Calculations on the reaction Hf* + 4 F* + SiH4(g) → Hf vacancy + HfHF3(g) + SiH3F(g) at a top Hf atom (originally bonded to 6 F; already out on the surface, 6.3 Å from its lattice site) on fluorinated m-HfO2(-111), F areal density 18.3 × 10¹⁴ cm⁻² (after surface restructuring, in a cell of 1.31 nm²) with RPBE//r2SCAN+rVV10 (remark: r2SCAN+rVV10 missed its lab check on which materials etch; the surface has many rebuilt forms, and lower ones may exist; the surface is metastable, as it has a lower form) yield an overall reaction energy per atom removed of 1.92 eV.
With r2SCAN+rVV10 on rev-vdW-DF2 geometries, we obtain for an ordered monolayer of the amine C8H19N (R-NH2 → RNH2*, R = octyl) on clean Cu(110) single-crystal surface (surface density 4.46 molecules per nm², 2 in each cell) (remark: not checked against measurements) a work function of the uncoated surface of 4.55 eV.
With r2SCAN meta-GGA, we obtain for an O atom (bonded to 3 In; 3.83 Å from the defect) at an O vacancy holding one H (charge +1; as H on metal; the missing O was bonded to 3 In and 1 Ga; nearest metals In at 2.0 Å, In at 2.1 Å, Ga at 2.1 Å, In at 2.7 Å and Ga at 3.7 Å) in amorphous In-Ga oxide (In:Ga = 3:1) (remark: not checked against measurements; a learned potential made the glass; without the cell's charged background, about 0.2 eV higher per unit of positive charge; with the core hole its sign may differ) an initial-state O 1s binding-energy shift (relative to its element's mean in the defect-free film) of -0.49 eV and an initial-state O 1s binding-energy shift (relative to the same atom without the defect) of 0.01 eV.
Calculations on the reaction O-H* + ZrCp(NMe2)3 → O-Zr(C5H5)(NMe2)2* + HNMe2 (first ligand exchange) on β-phase Ga2O3(010) surface after hydroxylation, with areal densities of 5.8 nm⁻² for terminal OH and 5.8 nm⁻² for bridging OH (1.37 nm² surface cell) with transition-state theory on HSE06-D3(BJ)//r2SCAN+rVV10 (remark: r2SCAN+rVV10 missed its lab check on barriers; a barrierless path may exist; a lower path may exist) yield a log10 of the rate constant of crossing the barrier in s⁻¹ (from the adsorbed state, 100 °C) of 9.1, a log10 of the rate constant of crossing the barrier in s⁻¹ (from the adsorbed state, 200 °C) of 9.6, a log10 of the rate constant of crossing the barrier in s⁻¹ (from the adsorbed state, 300 °C) of 10.0 and a log10 of the rate constant of crossing the barrier in s⁻¹ (from the adsorbed state, 400 °C) of 10.2.
Calculations on the aqueous cleavage of the Si-N bond of Si(CH3)(NH2)2-NHSiH3 (a cluster model of SiCN) by H3PO4 with H3O⁺ (3 further explicit waters, etchant at 1 mol/L, its parts already together, associative path) with LC-ωPBE-D3(BJ)/SMD//B3LYP-D4 (remark: this method missed its lab check) yield a Gibbs energy of the reactant complex relative to the separated reactants (25 °C) of -45.2 kJ/mol, a Gibbs energy of the first transition state relative to the separated reactants (Si-O forms, 25 °C) of -28.0 kJ/mol, a Gibbs energy of the first intermediate relative to the separated reactants (adduct, 25 °C) of -98.7 kJ/mol, a Gibbs energy of the second transition state relative to the separated reactants (H transfer, 25 °C) of -62.9 kJ/mol, a Gibbs energy of the second intermediate relative to the separated reactants (adduct, 25 °C) of -77.0 kJ/mol and a Gibbs energy of the third transition state relative to the separated reactants (Si-N breaks, 25 °C) of -51.8 kJ/mol.
With r2SCAN+rVV10//rev-vdW-DF2, we obtain for the decomposition of SiH3N(CH3)2* to N(CH3)2* + SiH3* on amidinate-covered Co/Si-terminated CoSi(100) at 1.3 iPr-amd/nm² (1.56 nm² cell, iPr-amd: N,N'-diisopropylacetamidinate) (remark: the same calculation in rev-vdW-DF2 missed its lab check on clean surfaces' barriers; the program warned about an electronic state; only an estimate, as no saddle converged; the slab's lower magnetic state isn't used) an energy of the transition state relative to the gas-phase reactant of -0.24 eV.
Calculations on Ti2AlC in P63/mmc (MAX-phase structure) with r2SCAN meta-GGA yield a Bader charge of Ti (on the site beside 3 C) of 1.42 e, a Bader charge of Al (on the site beside 6 Ti and 6 Al) of -0.80 e and a Bader charge of C (on the site beside 6 Ti) of -2.04 e.
Calculations on the etch step (*N)Si(OH)3 + H2O(g) + H2O(g) → *NH + H2O(g) + Si(OH)4(g) (H2O breaking the last Si-N back bond, with a second H2O as the proton's relay; once the site has reacted with 2 H2O) on amorphous Si3N4 slab bearing 4.3 NH2 and 4.3 NH per square nanometer of surface (Si site, reactant r(Si-O) = 1.62, 1.64, 1.64 Å and r(Si-N) = 1.75 Å, rupture of the 1.75 Å bond, A_cell = 1.16 nm²) with RPBE//r2SCAN+rVV10 (remark: r2SCAN+rVV10 missed its lab check on barriers; a higher saddle may lie on the way; a lower path may exist; its edge-sharing tetrahedra may be unusually reactive; one patch of a glass that a learned potential made; one site of one small amorphous model; the surface is metastable, as it has a lower form) yield an activation barrier (from the adsorbed state) of 2.64 eV, a transition-state energy (relative to the separated reactants) of 2.19 eV and a reverse barrier (from the adsorbed products) of 3.33 eV.
Calculations on defect complex V_In + 2 H near the heterointerface of an amorphous HfO2 film on amorphous In2O3 (at a depth of 3.0 Å in amorphous In2O3 from interface 1) with HSE06 hybrid DFT (remark: one site in one model) yield a net spin moment (charge state +3) of 0.00 μB.
Calculations on an Al_B-O_N pair in h-boron nitride in P63/mmc (at the measured lattice, charge -1, atom: Al with 2 N at 1.82 Å, 1 O at 1.91 Å and 1 B at 2.16 Å, part of the defect) with PBEsol ΔSCF on r2SCAN geometries (remark: such values missed their lab check, which had only other elements) yield a core-level Al 2p binding-energy shift (relative to Al on B's site at charge 0) of -1.32 eV.
Calculations on polar orthorhombic (Pca21) ZrO2 with Ga on 6.25% of the cation sites and compensating vacancies on 1.56% of the O sites ((001) film, +1% biaxial strain, Zr30Ga2O63 SQS cell, homogeneous polarization switching via the tetragonal phase) with HSE06 on r2SCAN+rVV10 geometries (remark: not checked against measurements; the reversed state isn't stable) yield a barrier to reach the tetragonal phase of 10.8 meV per formula unit.
Calculations on a C atom (in CH3; bonded to 3 H, and to Al of the surface) of reacted AlMe2(OiPr) (split into C4H10AlO (on Al and N) and CH3 (on Al)) on clean AlN(10-10) slab (adsorption density 0.59 nm⁻²) with HSE06 ΔSCF on r2SCAN+rVV10 geometries (remark: its lab check passed, but had no case like this; other products may be lower) yield a core-level C 1s binding energy (from the vacuum level of the adsorbate-free surface, calibrated to one measured line) of 287.69 eV.
With r2SCAN ΔSCF on r2SCAN+rVV10 geometries, we obtain for a Zn atom (in C2H5Zn; bonded to C, and to 2 Ti of the surface) of the adsorbed product of the step ZnEt2 → ZnEt* + Et* on clean TiN(100) slab (adsorption density 0.86 nm⁻²) (remark: its lab check passed, but had no case like this; its calibration, in a metal, may not carry over; the product may have lower forms) a core-level Zn 2p3/2 binding energy (from the Fermi level, calibrated to one measured line) of 1021.42 eV.
Calculations on diffusion of interstitial Li in tantalum nitride (TaN) in P-6m2 with r2SCAN meta-GGA yield a Bader charge of Li (at the transition state) of 0.74 e, a magnetic moment of Li (at the transition state) of 0 μB, a relaxation volume (at the transition state) of 10.4 Å³, a shortest Li-N distance (at the transition state) of 1.60 Å and a shortest Li-Ta distance (at the transition state) of 1.88 Å.
With r2SCAN meta-GGA, we obtain for SiC in F-43m (in compression along [110], other stresses relaxed) a strain energy (at 0.8% compressive strain) of 1.0 meV/atom, a strain energy (at 2% compressive strain) of 6.6 meV/atom, a strain energy (at 4% compressive strain) of 27.5 meV/atom, a strain energy (at 6% compressive strain) of 64.4 meV/atom, a strain energy (at 8% compressive strain) of 119.1 meV/atom and a strain energy (at 10% compressive strain) of 193.8 meV/atom.
With G0W0@ωB97X-D3(BJ)//ωB97X-D3(BJ), we obtain for gaseous TiCl3(hmds) (name: (bis(trimethylsilyl)amido)trichlorotitanium) (remark: not checked against measurements) a binding energy of occupied level 25 (counted from the highest, with levels of like energy grouped) of 25.2 eV.
Calculations on Ir substituting for one Al atom at a depth of 2.3 Å in Al-terminated θ-CuAl2(001) with BEEF-vdW on rescaled rev-vdW-DF2 geometries (remark: the same calculation in rev-vdW-DF2 missed its lab check on pure metals) yield a substitution energy (Ir taken from solid Ir, Al returned to solid Al) of -0.68 eV and a segregation energy (from the like site 4.7 Å deep, negative if this site is favored) of -0.03 eV.
Calculations on a (100) slab of cadmium selenide (CdSe) in F-43m (asymmetric 18.4 Å slab cleaved across an interlayer gap of 1.53 Å to expose selenium and cadmium faces, positions optimized in the 1×1 cell, cadmium face, Cd lying 2.09 Å deeper than the outermost atom) with r2SCAN meta-GGA (remark: may depend on the slab's thickness) yield an outward displacement from the bulk site of 0.05 Å, a lateral displacement from the bulk site of 0.06 Å, a Bader charge of 0.72 e, a shortest Cd-Se distance of 2.65 Å and an atomic magnetic moment of 0.00 μB.
Calculations on rock-salt MgO with 6 Be for Mg in 16 formula units (one quasi-random cell, stress-free, space group P1, pseudocubic axes a ≤ b ≤ c, single domain at 0 K and fixed strain) with DFT (PBEsol) (remark: the same calculation in r2SCAN+rVV10 missed its lab check; the rock-salt cell is probably only metastable; the rock-salt cell is far from its ideal form; r2SCAN+rVV10 misses the rise in permittivity seen in real (Be,Mg)O films) yield a lowest principal static permittivity of 6.53, a middle principal static permittivity of 7.91 and a highest principal static permittivity of 16.5.
Calculations on a gain peak (mostly the Si-H stretch of SiH bonded to three Si) in the infrared difference spectrum (after less before, reacting groups only, field normal to the surface, 20 cm-1 line width) of the step GeCl4(g) → GeCl3* + Cl* (at two bonded surface atoms (bare Si and bare Si)) on Si(110) surface with all other sites capped by H (cell area 1.3 nm²) with r2SCAN+rVV10 (remark: the product may have lower forms) yield a harmonic wavenumber of 2188 cm-1.
Calculations on an O atom (bonded to H and C, and to In of the surface) of intact adsorbed iPrOH on clean InP(110) slab (adsorption density 0.68 nm⁻²) with PBEsol ΔSCF on r2SCAN+rVV10 geometries (remark: its lab check passed, but had no case like this) yield a core-level O 1s binding energy (from the vacuum level of the adsorbate-free surface, calibrated to one measured line) of 537.81 eV.
With rev-vdW-DF2//r2SCAN+rVV10, we obtain for the reaction WCl5 → WCl4* + Cl* (dissociative adsorption) on unpassivated Ta(110) surface (1.23 nm² surface cell) (remark: not checked against measurements; other bonds change too) a reaction energy (from the separated reactants to the product) of -8.76 eV.
With r2SCAN meta-GGA, we obtain for a Si_C-C_i pair in cubic diamond (carbon) (charge +1, C1 but nearly Cs symmetry, local vibrational mode: the 2nd highest of 3) a share of the mode's kinetic energy (on the defect's C) of 0.47, a share of the mode's kinetic energy (on a C 1.36 Å from the defect's C) of 0.28, a share of the mode's kinetic energy (on a C 1.39 Å from the defect's C) of 0.15, a share of the mode's kinetic energy (on a C 1.30 Å from the defect's C) of 0.07 and an angle of the motion from a ⟨111⟩ direction (for the defect's C) of 14 degrees.
Calculations on an In atom (bonded to 5 O; to 6 O without the defect; 2.10 Å from the defect) at an O vacancy (charge 0; the missing O was bonded to 3 In and 1 Zn; nearest metals In at 1.9 Å, Zn at 1.9 Å, In at 2.1 Å, In at 3.2 Å and Zn at 3.5 Å) in amorphous In-Ga-Zn oxide (In:Ga:Zn = 3:2:1) with HSE06 on r2SCAN geometries (remark: such values missed their lab check, which had only other elements; a learned potential made the glass; it may ionize in a larger cell) yield a quadrupole coupling C_Q of ¹¹⁵In of 153 MHz.
Calculations on CH3 adsorbed on Si-terminated tetragonal MoSi2(112) precovered with 16.9 F per nm² (1.24 nm² cell) with RPBE//rev-vdW-DF2 (remark: the same calculation in rev-vdW-DF2 missed its lab check on clean surfaces; the surface itself rearranges; the layer rearranges into a higher form than its reference, and a lower one may exist; the layer has a lower arrangement that the search missed; may include a further rebuilding of the surface) yield an adsorption energy (negative if bound) of -1.06 eV and a change in adsorption energy from the clean surface (positive if weaker) of 1.43 eV.
Calculations on zirconium at the Σ7 (321)[-111] symmetric tilt grain boundary in fcc rhodium (0.81 nm² per solute atom) with r2SCAN meta-GGA (remark: only its sign was checked against measurements; the host has moments that may be an artifact) yield a Rice-Wang change in the work of separation per solute atom (negative if embrittling) (solute at its most stable site on either fracture surface) of -0.10 eV and a change in the work of separation per area (solute at its most stable site on either fracture surface) of -0.02 J/m².
With HISS, we obtain for Bi on Al's site in alpha-Al2O3 (net spin 1 μB at charge +1 and 0 μB at charge 0) (remark: such values missed their lab check) an emission width at 0 K (electron capture at charge +1) of 0.69 eV and an emission width at 0 K (hole capture at charge 0) of 0.63 eV.
Calculations on an O atom (bonded to 3 In and 1 Ga; 3.28 Å from the defect) at an O vacancy holding two H (charge +2; as one H on metal and a hydroxyl; the missing O was bonded to 1 In, 2 Ga and 1 Zn; nearest metals Ga at 1.7 Å, Zn at 2.0 Å, In at 2.2 Å, Ga at 2.9 Å and In at 3.8 Å) in amorphous In-Ga-Zn-O (In:Ga:Zn = 2:1:1) with r2SCAN meta-GGA (remark: such values missed their lab check; a learned potential made the glass) yield a quadrupole coupling C_Q of ¹⁷O of -3.60 MHz and a field-gradient asymmetry η of 0.83.
With DFT-LDA, we obtain for oxygen-doped wurtzite AlN (6.25% of the anion sites) with 2.08% compensating cation vacancies ((0001) film at -3% biaxial strain, Al47N45O3 cell, uniform polarization reversal through the layered hexagonal structure) (remark: not checked against measurements) a switching barrier of 629.9 meV per formula unit and an energy of the reversed state relative to the start, with the dopants left in place of 0.0 meV per formula unit.
With HISS, we obtain for oxygen vacancy in amorphous In–Sn–O (In:Sn = 1:1) (site-averaged, Fermi level at the conduction band minimum (n-type limit), ½O2 reference) (remark: a learned potential made the glass; not checked against measurements) a formation energy (charge +2) of 3.21 eV.
With r2SCAN+rVV10, we obtain for polar orthorhombic (Pca21) HfO2 with Y on 6.25% of the cation sites and Nb on 6.25% of the cation sites ((001) film at 0% biaxial strain, one quasi-random Hf28Y2Nb2O64 cell) an effective coordination number of Hf of 6.8 and a mean bond length of Hf of 2.132 Å.
With PBE0-D3(BJ)/SMD//B3LYP-D4, we obtain for the aqueous oxidation of the Si-Si bond of SiH(NH2)2-SiH3 (a cluster model of silicon-rich nitride) by H2O2 (with 3 more explicit water molecules and 1 mol dm⁻³ etchant, oxidation in more than one step, not the most favourable route found) (remark: this method missed its lab check) a Gibbs energy barrier at 25 °C (largest rise from the reactants or any minimum reached first) of 59.0 kJ/mol.